First-principles data

| Compound | Symmetry | Case | Functional | Remark | Result |
|---|---|---|---|---|---|
| C54 TiSi2 | No. 70 | substitutional Re on the Si site, 1 out of 24 | r2SCAN meta-GGA | - | substitution energy 1.53 eV |
| Ti4AgIn3 | No. 139 | neutral In vacancy defect (next to 4 In and 8 Ti), 32-atom simulation cell, with respect to the elemental phases | r2SCAN+SOC | doubtful: it includes the strain energy of another functional's geometry | E_f 2.43 eV |
| Rb2CaZnF6 | No. 225 | substitutional S on the F site, 1 out of 24 | DFT-LDA | - | computed widest band gap in the vicinity of the Fermi level 4.052 eV; computed occupied-unoccupied gap 0.000 eV |
| MgLaCu2(10-10) | No. 194 | slab thickness = 7.9 Å | r2SCAN meta-GGA | - | mean NN distance 2.622 Å; film thickness t from the outermost nuclear positions 6.052 Å; minimum interatomic distance 2.414 Å |
| GeScBiTe4 | No. 119 | - | PET-OMat-S (machine-learned potential) | - | formation energy per atom -0.42 eV per atom |
| VPdTe4 | - | substitutional Bi on the vanadium site in a sheet, 1 out of 6 | HISS | - | net spin magnetic moment per cell 4.111 Bohr magnetons; highest spin moment of any atom 1.730 Bohr magnetons |
| HfTi2Al2(100) | No. 127 | slab thickness = 14.7 Å | optB88-vdW | - | electronic DOS in a window of about ±0.2 eV centered on the Fermi energy 1.152 states/eV per atom |
| CaPdIn2(001) | No. 63 | slab thickness = 3.9 Å | HSE06 hybrid DFT | doubtful: it includes the strain energy of another functional's geometry | surface formation energy 1.09 J/m^2 |